Calculated properties

transition-state theory on RPBE//r²SCAN+rVV10 predicts that the etch step (*Si)2(*SiF)SiF + HF(g) → (*Si)(*SiF)SiF2 + *SiH (HF breaking the Si-Si back bond; doped with P; P in place of a subsurface Si, two bonds from the site) on Si(100)-(2×1):F with one F per dimer atom (1.18 nm² slab model) (remark: r2SCAN+rVV10 missed its lab check on barriers; a state is metallic, and so sensitive to the k-mesh; for very heavy doping, and the dopant's effect is uncertain by about 0.1 eV) has a log base 10 of the number of barrier crossings per second per open site from the gas at 25 °C and 1 Torr of -22.6, a log base 10 of the number of barrier crossings per second per open site from the gas at 250 °C and 1 Torr of -11.6 and a log base 10 of the number of barrier crossings per second per open site from the gas at 600 °C and 1 Torr of -5.6.

transition-state theory on RPBE//r²SCAN+rVV10 gives the etch step (*O)2SiF2 + PF3(g) → (*O)SiF3 + *OPF2 (PF3 breaking the Si-O back bond; once the site has reacted with 1 HF) on OH-terminated amorphous SiO₂ (4.1 OH nm⁻²) (central Si with r(Si–F) = 1.57, 1.58 Å and r(Si–O) = 1.60, 1.61 Å before reaction, scissile bond 1.61 Å, A_cell = 1.45 nm²) (remark: r2SCAN+rVV10 missed its lab check on barriers; one patch of a glass that a learned potential made; one site of one small amorphous model; the surface is metastable, as it has a lower form) a log base 10 of the number of barrier crossings per second per open site from the gas at 25 °C and 1 Torr of -40.3, a log base 10 of the number of barrier crossings per second per open site from the gas at 250 °C and 1 Torr of -22.7 and a log base 10 of the number of barrier crossings per second per open site from the gas at 600 °C and 1 Torr of -13.1.